First-principles data

| compound | symmetry | system | method | remark | result |
|---|---|---|---|---|---|
| orthorhombic Mo₂VReS₈ | No. 44 | +2.4% biaxial strain in the (010) plane, other dimensions held | PET-OMat-S+D3(BJ) (machine-learned potential) | - | energy relative to the unstrained cell 15.68 meV/atom; mean in-plane stress, positive in tension 5.898 GPa |
| triclinic Rb₄AuI₂Cl | No. 2 | - | PET-MAD-S 1.6 (machine-learned potential) | - | volume 45 Å³/atom |
| monoclinic C₂H₂Cl₄ | No. 14 | at 1 GPa | r2SCAN+D3(BJ) | - | longest distance from C to its first shell of neighbours 1.088 Å; change in volume -7.543 % |
| MgYCu2 | P63/mmc | - | SevenNet-0 (machine-learned potential) | - | lowest optical phonon at the zone centre (negative if imaginary) 72.19 cm⁻¹ |
| orthorhombic Sc₂Te₂Se | No. 71 | - | PBEsol | - | lowest optical phonon at the zone centre (negative if imaginary) 65.36 cm⁻¹ |
| FeAu5 | C2/m | - | EAM (force field) | without LO-TO splitting | highest zone-center phonon frequency 181 cm-1 |
| monoclinic Ru₅Pt₃ | No. 12 | on the lattice of Fe5Pt3 | PBEsol+DMFT | - | largest lasting moment of a d shell in the paramagnet 0.129 μB; largest instantaneous moment of a d shell 1.575 μB; mass enhancement of the quasiparticles 1.163 |
| rhombohedral ordered ScLiTe₁.₇₅Se₀.₂₅ | No. 160 | - | HSE06 | - | calculated band gap 1.1 eV |